Mo4Ag [I4/m] was studied in BEEF-vdW, where its calculated energy gap equals 0.0 eV.